Calculated properties

| Compound | Symmetry | Case | Functional | Remark | Result |
|---|---|---|---|---|---|
| MnP-type NiSi | Pnma | Ge on Ni's site | r2SCAN | not checked against measurements | relaxation volume 9.2 Å³; slope of the formation energy with tensile biaxial strain in the (001) plane -175 meV/%; slope of the formation energy with tensile strain under uniaxial stress along [100] 8 meV/% |
| wurtzite aluminum nitride | - | nearest-neighbor Zr(Al)–v(Al) pair, charge-state-specific ground-state geometry | DD-r2SCAN | not checked against measurements | relaxation volume (charge -1, Fermi level at the valence band top) 10.3 Å³; relaxation volume (charge -1, Fermi level at the conduction band bottom) 3.3 Å³; slope of the formation energy with tensile biaxial strain in the (001) plane (charge -1, Fermi level at the valence band top) -511 meV/%; slope of the formation energy with tensile strain under uniaxial stress along [100] (charge -1, Fermi level at the valence band top, minimum over orientations) -189 meV/%; slope of the formation energy with tensile strain under uniaxial stress along [100] (charge -1, Fermi level at the valence band top, maximum over orientations) -172 meV/% |
| wurtzite gallium nitride | P6_3mc | W(i) defect, lowest-energy state along the hop path | PBEsol | a rival form or path lies close; not checked against measurements | relaxation volume (charge +2, Fermi level at the valence band top) 23.3 Å³; relaxation volume (charge +2, Fermi level at the conduction band bottom) 34.5 Å³ |
| monoclinic zirconia | - | Ag(i) defect, lowest-energy state along the hop path | PBEsol | a rival form or path lies close; not checked against measurements | relaxation volume (charge +1, Fermi level at the valence band top) 11.2 Å³; relaxation volume (charge +1, Fermi level at the conduction band bottom) 12.1 Å³ |
| fluorite-type CoSi2 | Fm-3m | Zn on Co's site next to a vacancy of Co, in the lowest form on its migration path | r2SCAN | not checked against measurements | relaxation volume 2.7 Å³ |
| corundum (alumina) | - | nearest-neighbor Si(Al)–v(Al) pair, charge-state-specific ground-state geometry | DD-r2SCAN | not checked against measurements | relaxation volume (charge -2, Fermi level at the valence band top) 0.5 Å³; relaxation volume (charge -2, Fermi level at the conduction band bottom) -15.6 Å³; slope of the formation energy with tensile biaxial strain in the (001) plane (charge -2, Fermi level at the valence band top) -81 meV/%; slope of the formation energy with tensile strain under uniaxial stress along [100] (charge -2, Fermi level at the valence band top) -29 meV/% |
| 4H-silicon carbide | - | Si(C) defect, charge-state-specific ground-state geometry | DD-r2SCAN | not checked against measurements | relaxation volume (charge +1, Fermi level at the valence band top) 14.6 Å³; relaxation volume (charge +1, Fermi level at the conduction band bottom) 15.1 Å³; slope of the formation energy with tensile biaxial strain in the (001) plane (charge +1, Fermi level at the valence band top) -381 meV/%; slope of the formation energy with tensile strain under uniaxial stress along [100] (charge +1, Fermi level at the valence band top, minimum over orientations) -203 meV/%; slope of the formation energy with tensile strain under uniaxial stress along [100] (charge +1, Fermi level at the valence band top, maximum over orientations) -126 meV/% |
| baddeleyite-type hafnium oxide | - | interstitial vanadium, lowest-energy state along the hop path | HSE06 | a rival form or path lies close; not checked against measurements | relaxation volume (charge +2, Fermi level at the valence band top) 7.1 Å³; relaxation volume (charge +2, Fermi level at the conduction band bottom) 7.2 Å³ |
| diamond cubic Si | Fd-3m | B on Si's site next to Ga on Si's site, in its lowest form at each charge | DD-r2SCAN | the pair may not be bound | relaxation volume (charge -2, Fermi level at the valence band top) -14.5 Å³; relaxation volume (charge -2, Fermi level at the conduction band bottom) -9.1 Å³; slope of the formation energy with tensile biaxial strain in the (001) plane (charge -2, Fermi level at the valence band top) 114 meV/%; slope of the formation energy with tensile strain under uniaxial stress along [110] (charge -2, Fermi level at the valence band top, minimum over orientations) 51 meV/%; slope of the formation energy with tensile strain under uniaxial stress along [110] (charge -2, Fermi level at the valence band top, maximum over orientations) 56 meV/% |
| copper | Fm-3m | I(Cu) defect | r2SCAN | - | relaxation volume (216-site supercell) 17.1 Å³; distance from the defect atom to the nearest Cu atom 2.67 Å; Bader charge of the I defect atom -0.21 e |
| cubic boron nitride | - | nearest-neighbor v(B)–H(i) pair, charge-state-specific ground-state geometry | DD-r2SCAN | not checked against measurements | relaxation volume (charge -2, Fermi level at the valence band top) 3.0 Å³; relaxation volume (charge -2, Fermi level at the conduction band bottom) 1.8 Å³; slope of the formation energy with tensile biaxial strain in the (001) plane (charge -2, Fermi level at the valence band top) -119 meV/%; slope of the formation energy with tensile strain under uniaxial stress along [110] (charge -2, Fermi level at the valence band top, minimum over orientations) -81 meV/%; slope of the formation energy with tensile strain under uniaxial stress along [110] (charge -2, Fermi level at the valence band top, maximum over orientations) -40 meV/% |
| CoSi | P213 | Rh on Si's site | r2SCAN | it's magnetic in only some functionals | relaxation volume (216-site supercell) 7.5 Å³; distance from the defect atom to the nearest Co atom 2.49 Å; Bader charge of the Rh defect atom -0.56 e; local magnetic moment of the Rh defect atom along the cell's 0.20 μB |
| body-centered cubic tantalum | - | nearest-neighbor Mg(Ta)–v(Ta) pair, lowest-energy state along the hop path | PBEsol | a rival form or path lies close; this method missed its lab check | relaxation volume -6.1 Å³ |
| Ni5Al3 | Cmmm | Ni(i) defect, axes labelled so that a is shorter than b | r2SCAN | a host atom left its site as it relaxed | relaxation volume (192-site supercell) 19.2 Å³; distance from the defect atom to the nearest Ni atom 2.06 Å |
| alpha-quartz silica | P3_221 | nearest-neighbor F(O)–P(Si) pair, charge-state-specific ground-state geometry | HSE06 | not checked against measurements | relaxation volume (charge 0) 16.9 Å³; slope of the formation energy with tensile biaxial strain in the (001) plane (charge 0) -73 meV/%; slope of the formation energy with tensile strain under uniaxial stress along [100] (charge 0, minimum over orientations) -49 meV/%; slope of the formation energy with tensile strain under uniaxial stress along [100] (charge 0, maximum over orientations) -19 meV/% |
| IGZO | P2/m | nearest-neighbor W(In)–v(In) pair, cation-ordered structure, lowest-energy configuration for each charge state | r2SCAN | not checked against measurements | relaxation volume (charge -1, Fermi level at the valence band top) -3.5 Å³; relaxation volume (charge -1, Fermi level at the conduction band bottom) -6.7 Å³ |
| rhodium aluminide | Pm-3m | V_Al–O complex, 4 Al and 1 Rh neighbouring O, after migration of one Rh from its own sublattice to that of Al | r2SCAN | rough, from a coarse k-mesh | relaxation volume 0.3 Å³ |
| β-gallium oxide | - | As(i) defect, lowest-energy state along the hop path | PBEsol | a rival form or path lies close; not checked against measurements | relaxation volume (charge +3, Fermi level at the valence band top) 20.6 Å³; relaxation volume (charge +3, Fermi level at the conduction band bottom) 42.6 Å³ |
| diamond (C) | - | Mn on C's site, in its lowest form at each charge | HSE06 | - | relaxation volume (charge 0) 8.7 Å³; slope of the formation energy with tensile biaxial strain in the (001) plane (charge 0, minimum over orientations) -471 meV/%; slope of the formation energy with tensile biaxial strain in the (001) plane (charge 0, maximum over orientations) -410 meV/%; slope of the formation energy with tensile strain under uniaxial stress along [110] (charge 0, minimum over orientations) -233 meV/%; slope of the formation energy with tensile strain under uniaxial stress along [110] (charge 0, maximum over orientations) -203 meV/% |
| β-silicon nitride | - | nearest-neighbor C(Si)–v(N) pair, charge-state-specific ground-state geometry | r2SCAN | not checked against measurements | relaxation volume (charge +3, Fermi level at the valence band top) -1.8 Å³; relaxation volume (charge +3, Fermi level at the conduction band bottom) 5.2 Å³; slope of the formation energy with tensile biaxial strain in the (001) plane (charge +3, Fermi level at the valence band top) -185 meV/%; slope of the formation energy with tensile strain under uniaxial stress along [100] (charge +3, Fermi level at the valence band top, minimum over orientations) -97 meV/%; slope of the formation energy with tensile strain under uniaxial stress along [100] (charge +3, Fermi level at the valence band top, maximum over orientations) 28 meV/% |
| ordered Hf0.5Zr0.5O2 | Pc | nearest-neighbor W(Hf)–v(Hf) pair, atomically ordered alloy, global-minimum geometry for each charge state q | HSE06 | not checked against measurements | relaxation volume (charge -2, Fermi level at the valence band top) 4.0 Å³; relaxation volume (charge -2, Fermi level at the conduction band bottom) 0.5 Å³; slope of the formation energy with tensile biaxial strain in the (001) plane (charge -2, Fermi level at the valence band top) -41 meV/%; slope of the formation energy with tensile strain under uniaxial stress along [100] (charge -2, Fermi level at the valence band top) 10 meV/% |
| anatase TiO2 | I41/amd | interstitial B, in the lowest form on its migration path | PBEsol | not checked against measurements | relaxation volume (charge +3, Fermi level at the valence band top) 9.3 Å³; relaxation volume (charge +3, Fermi level at the conduction band bottom) 5.7 Å³ |
| Si2N2O | Cmc21 | C on N's site, in its lowest form at each charge | HSEsol | not checked against measurements | relaxation volume (charge 0) 4.8 Å³ |
| cobalt | Fm-3m | F(i) defect, FM, lowest-energy site, F coordinated by 4 Co | RPBE | rough, from a coarse k-mesh | relaxation volume 14.6 Å³ |